crystal & space group & functional & atomic volume [Å³/atom] \\
\hline
V4Ir & C2/m & DFT-PBEsol & 13 \\